1. W2Se in P4/nmm, #129, lattice parameters set to Ta2Se values: LDA density of states within about 0.2 eV of the Fermi energy 0.852 states/eV per atom
2. cubic ZrBaO3, +1.5% strain applied along the [001] axis: GW (G0W0@PBEsol) calculated band gap 4.66 eV; vs lab value: unstrained ZrBaO3 (cubic perovskite, Pm-3m): band gap 5.3 eV
3. TaNbP2 in Imm2: PW91 volume 16.0 Å^3/atom
4. Ga3As2Sb in Cm, #8: HSE calculated band gap 0.73 eV
5. ordered Ca3Si0.5Ge0.5O in Imm2, #44: r²SCAN (remark: doubtful: it includes the strain energy of another functional's geometry) E_form -1.67 eV/atom
6. L12 Ni3Si: WC (remark: doubtful) density of states within about 0.2 eV of the Fermi energy 0.452 states/eV per atom
7. In3PSb2 in Imm2, #44: GGA-PBEsol lowest zone-center optical phonon frequency (negative if imaginary) 34.52 cm-1
8. Mg3Sb2 in P-3m1, #164, uniaxial [0001] strain of +1.6%, laterally clamped: GGA-PBEsol (remark: without LO-TO splitting) highest Γ-point phonon frequency 242 cm-1